Simulation summary

crystal; symmetry; functional; remark; harmonic average of the effective mass of holes over crystal directions [m_0]
RbNaTa2O6; Amm2; DFT (PBEsol); doubtful; 1.516